Calculated properties

At the r2SCAN + Landauer transport level, O at the [1-10]-tilt Σ3 (112) coherent twin boundary in body-centered cubic W (interstitial solute, 2.71×10¹⁴ atoms/cm²) (remark: this method missed its lab check on pure metals' clean boundaries; may not be converged) shows an increase in resistance-area product over the clean boundary of 0.21 fΩ m², an area-specific resistance of 1.20 fΩ m², a mean electron reflectance of 50.2 % and a Landauer G/A of 0.4168 ×10¹⁵ S/m².
At the r2SCAN + Landauer transport level, Ti_Ni at the Σ5(210)[001] STGB in NiAl (CsCl structure) (solute concentration per unit boundary area: 1.36 nm⁻²) (remark: this method missed its lab check on pure metals' clean boundaries; may not be converged) shows an increase in resistance-area product over the clean boundary of 0.349 fΩ m², an area-specific resistance of 1.17 fΩ m², a mean electron reflectance of 54.3 % and a Landauer G/A of 0.4654 ×10¹⁵ S/m².
According to r2SCAN + Landauer transport, Ti_Ru at the Σ5(210)[001] STGB in RuAl (CsCl structure) (solute concentration per unit boundary area: 2.51 nm⁻²) (remark: this method missed its lab check on pure metals' clean boundaries; the solute changed the boundary's structure; may not be converged) has an increase in resistance-area product over the clean boundary of 0.9 fΩ m², an area-specific resistance of 2.70 fΩ m², a mean electron reflectance of 78.3 % and a Landauer G/A of 0.2897 ×10¹⁵ S/m².
At the r2SCAN + Landauer transport level, F in fcc Ir (at the Σ3 (112)[1-10] STGB) (solute in place of Ir, solute density per area 5.52 nm⁻²) (remark: this method missed its lab check on pure metals' clean boundaries; may not be converged) shows an increase in resistance-area product over the clean boundary of 0.224 fΩ m², an area-specific resistance of 0.799 fΩ m², a mean electron reflectance of 61.5 % and a Landauer G/A of 0.7699 ×10¹⁵ S/m².
According to r2SCAN + Landauer transport, Sn at the Σ9 symmetric tilt GB in fcc Rh with boundary plane (221) and tilt axis [1-10] (solute in place of Rh, solute density per area 2.31 nm⁻²) (remark: this method missed its lab check on pure metals' clean boundaries; may not be converged) has an increase in resistance-area product over the clean boundary of 0.108 fΩ m², an area-specific resistance of 0.512 fΩ m², a mean electron reflectance of 53.6 % and a Landauer G/A of 1.046 ×10¹⁵ S/m².
According to LAK + Landauer transport, substitutional W on Cu sites at the θ-CuAl2 (112)[1-10] symmetric tilt boundary (solute concentration per unit boundary area: 1.21 nm⁻²) (remark: the same calculation in r2SCAN missed its lab check on pure metals' clean boundaries; may include another fault beside the boundary; a lower structure may exist; may not be converged) has an increase in resistance-area product over the clean boundary of 0.327 fΩ m², an area-specific resistance of 0.939 fΩ m², a mean electron reflectance of 47.8 % and a Landauer G/A of 0.5088 ×10¹⁵ S/m².
At the LAK + Landauer transport level, Cu substituted on the Co site at the CoSi2 (fluorite) Σ3 (112)[1-10] symmetric tilt boundary (solute concentration per unit boundary area: 2.89 nm⁻²) (remark: the same calculation in r2SCAN missed its lab check on pure metals' clean boundaries; the solute changed the boundary's structure; may not be converged) shows an increase in resistance-area product over the clean boundary of -0.46 fΩ m², an area-specific resistance of 1.35 fΩ m², a mean electron reflectance of 52.1 % and a Landauer G/A of 0.3866 ×10¹⁵ S/m².
At the r2SCAN + Landauer transport level, Ru at the grain boundary of a Σ7 (321)[-111] symmetric tilt bicrystal of bcc Mo (solute in place of Mo, solute density per area 1.08 nm⁻²) (remark: this method missed its lab check on pure metals' clean boundaries; may not be converged) shows an increase in resistance-area product over the clean boundary of 0.015 fΩ m², an area-specific resistance of 0.782 fΩ m², a mean electron reflectance of 48.2 % and a Landauer G/A of 0.6168 ×10¹⁵ S/m².
At the r2SCAN + Landauer transport level, substitutional Zn (on Ti) at the (131) twin interface in Strukturbericht C54 TiSi2 (2.74 solute atoms per square nanometre, a-axis shortest, c-axis longest) (remark: this method missed its lab check on pure metals' clean boundaries; may not be converged) shows an increase in resistance-area product over the clean boundary of 0.44 fΩ m², an area-specific resistance of 2.38 fΩ m², a mean electron reflectance of 59.8 % and a Landauer G/A of 0.2509 ×10¹⁵ S/m².
At the PBEsol + Landauer transport level, substitutional W on Al sites at the Σ5 (310)[001] STGB in L1₂ Al3Sc (solute concentration per unit boundary area: 1.89 nm⁻²) (remark: the same calculation in r2SCAN missed its lab check on pure metals' clean boundaries; may not be converged) shows an increase in resistance-area product over the clean boundary of -0.040 fΩ m², an area-specific resistance of 1.72 fΩ m², a mean electron reflectance of 50.0 % and a Landauer G/A of 0.2907 ×10¹⁵ S/m².
According to r2SCAN + Landauer transport, phosphorus at the Σ17 (410)[001] symmetric tilt grain boundary in fcc copper (solute in place of Cu, solute density per area 3.79 nm⁻²) (remark: this method missed its lab check on pure metals' clean boundaries; may not be converged) has an increase in resistance-area product over the clean boundary of 0.31 fΩ m², an area-specific resistance of 0.439 fΩ m², a mean electron reflectance of 33.3 % and a Landauer G/A of 0.7580 ×10¹⁵ S/m².
According to PBEsol + Landauer transport, Mg guest atoms at the symmetric (11-21)[1-100] tilt boundary of hcp Ru (solute in place of Ru, solute density per area 4.77 nm⁻²) (remark: the same calculation in r2SCAN missed its lab check on pure metals' clean boundaries; the solute changed the boundary's structure; may not be converged) has an increase in resistance-area product over the clean boundary of 0.263 fΩ m², an area-specific resistance of 0.660 fΩ m², a mean electron reflectance of 50.8 % and a Landauer G/A of 0.7699 ×10¹⁵ S/m².